m-hafnium oxide, F in an interstitial position (F_i), overall spin moment 1 μB when the defect charge is 0, 0 μB when it is -1, metastable arrangement when it is -1 / HISS (remark: the host also self-traps holes; such barriers missed their lab check, and real ones can be far lower) / Marcus capture barrier (hole capture at charge -1) 0.02 eV
beta-Si3N4 (P63/m), C on N's site, on the N site with 3 Si neighbours at a mean 1.74 Å, net spin 1 μB at charge 0 and 0 μB at charge -1, in a metastable form at charge 0 / DFT-r2SCAN (remark: such barriers missed their lab check, and real ones can be far lower) / Marcus capture barrier (hole capture at charge -1) 0.16 eV
bixbyite indium oxide (Ia-3), In monovacancy (V_In), indium site having 6 oxygen neighbours, mean distance 2.18 Å, excess of spin-up over spin-down worth 1 μB at charge -2 and 0 μB at charge -3, charge -2 relaxed to a metastable form / DFT-r2SCAN (remark: one charge is never the lowest (negative U); the host also self-traps holes; such barriers missed their lab check, and real ones can be far lower) / Marcus capture barrier (hole capture at charge -3) 0.36 eV
diamond cubic silicon (Fd-3m), Mn in an interstitial position (Mn_i), net magnetization 4 μB (q = +1), 3 μB (q = 0) / DFT-r2SCAN (remark: such barriers missed their lab check, and real ones can be far lower) / Marcus capture barrier (electron capture at charge +1) 0.19 eV / Marcus capture barrier (hole capture at charge 0) 0.53 eV
4H-silicon carbide, B-for-Si substitution paired with a C monovacancy (B_Si–V_C), at the hexagonal C site and the quasi-cubic Si site, total magnetic moment 0 μB (charge +1) and 1 μB (charge 0), metastable state of charge +1 / DD-r²SCAN (remark: such barriers missed their lab check, and real ones can be far lower) / Marcus capture barrier (electron capture at charge +1) 0.33 eV / classical capture barrier from the configuration-coordinate curves (hole capture at charge 0) 1.94 eV / Marcus capture barrier (hole capture at charge 0) 1.48 eV
wurtzite GaN (P63mc), Ir on Ga's site, net spin 0 μB at charge +2 and 1 μB at charge +1 / HISS (remark: such barriers missed their lab check, and real ones can be far lower) / Marcus capture barrier (electron capture at charge +2) 1.12 eV / classical capture barrier from the configuration-coordinate curves (hole capture at charge +1) 0.31 eV / Marcus capture barrier (hole capture at charge +1) 0.25 eV
3C-gallium phosphide, Ru-for-Ga substitution (Ru_Ga), net magnetization 0 μB (q = +1), 1 μB (q = 0) / DD-r²SCAN (remark: such barriers missed their lab check, and real ones can be far lower) / Marcus capture barrier (electron capture at charge +1) 2.10 eV / classical capture barrier from the configuration-coordinate curves (hole capture at charge 0) 0.81 eV / Marcus capture barrier (hole capture at charge 0) 0.56 eV
beta-Ga2O3 (C2/m), vacancy of O, on the O site with 3 Ga neighbours at a mean 1.91 Å, net spin 0 μB at charge +2 and 1 μB at charge +1, in a metastable form at charge +2 / DD-r²SCAN (remark: one charge is never the lowest (negative U); one vibration describes it poorly; the host also self-traps holes; from an extrapolated curve; such barriers missed their lab check, and real ones can be far lower) / Marcus capture barrier (hole capture at charge +1) 0.37 eV